Simulation summary

Q: What does r2SCAN on HSE06 geometries give for the Y(Hf) defect in baddeleyite-type hafnium(IV) oxide (charge +1, spin 1, about C1 symmetry, nucleus: O with 2 Hf at 2.14 to 2.17 Å and 1 Y at 2.36 Å, with the most spin) (remark: a lower, rearranged state exists; in a test radical the isotropic part was over 25% off the all-electron value)?
A: The isotropic ¹⁷O hyperfine coupling a is -40.4 MHz and the axial ¹⁷O hyperfine coupling b (A∥ = a + 2b) is -51.5 MHz.

Task: estimate the CCSD(T)//ωB97X-D3(BJ) result for the gas-phase ion-pair formation e⁻ + GeOF2 → GeF2⁺ + O⁻ + e⁻ (remark: not checked against measurements).
Answer: thermochemical threshold energy at 0 K 13.23 eV

Task: estimate the ωB97M-V//ωB97X-D3(BJ) result for the dissociative (e,2e) reaction of gas-phase HOF leading to neutral OH and the F⁺ ion (remark: not checked against measurements).
Answer: thermochemical threshold energy at 0 K 19.47 eV

Task: estimate the scalar-relativistic PBE0 result for an isolated pair of neutral Li and Lu atoms (lowest electronic state found, spin-unrestricted) (remark: unlike r2SCAN's).
Answer: net number of unpaired spins (0.35 Å apart) 2